Simulation summary

The In_Hf-Cu_i complex in monoclinic hafnia (P21/c, No. 14) (charge -1, spin 1/2, about C1 symmetry, nucleus: Cu with 3 O at 1.96 to 2.27 Å, 1 In at 2.58 Å and 3 Hf at 2.58 to 2.76 Å, part of the defect and with the most spin) was studied in PBEsol on HSE06 geometries (remark: this charge is never the stable one), where its spin density integrated over the atom's Voronoi cell equals 0.255 electrons.